[DD-r2SCANH] H₄PbNCl₃ (No. 146): calculated minimum vertical band gap = 4.882 eV